Simulation summary

substitutional fluorine impurity (F_O) in amorphous In2O3, at an O site originally bonded to In at 2.12 Å, In at 2.13 Å, In at 2.26 Å, In at 2.36 Å; HSE (remark: a learned potential made the glass; not checked against measurements; one site in one model); Fermi level, counted upwards from the conduction band minimum, at which the ion takes two electrons and parts into a neutral O vacancy and a distant ion (charge +1): 0.68 eV
substitutional fluorine impurity (F_O) in an amorphous oxide of In and Zn in the atomic ratio 1:3, at an O site originally bonded to Zn at 1.96 Å, Zn at 1.96 Å, Zn at 2.00 Å, Zn at 2.05 Å; HSE (remark: a learned potential made the glass; not checked against measurements; one site in one model); Fermi level, counted upwards from the conduction band minimum, at which the ion takes two electrons and parts into a neutral O vacancy and a distant ion (charge +1): 1.02 eV
substitutional chlorine impurity (Cl_O) in an amorphous oxide of Ga and Zn in the atomic ratio 2:1, at an O site originally bonded to Ga at 1.85 Å, Ga at 2.03 Å, Zn at 2.12 Å, Zn at 2.15 Å; r²SCAN (remark: a learned potential made the glass; not checked against measurements; one site in one model); Fermi level, counted upwards from the conduction band minimum, at which the ion takes two electrons and parts into a neutral O vacancy and a distant ion (charge +1): 0.63 eV
F on O's site in amorphous In-Ga-Zn oxide (In:Ga:Zn = 2:3:1), at an O site originally bonded to Ga at 1.85 Å, Ga at 2.02 Å, In at 2.09 Å; HSE (remark: a learned potential made the glass; not checked against measurements; one site in one model); Fermi level, counted upwards from the conduction band minimum, at which the ion takes two electrons and parts into a neutral O vacancy and a distant ion (charge +1): 0.49 eV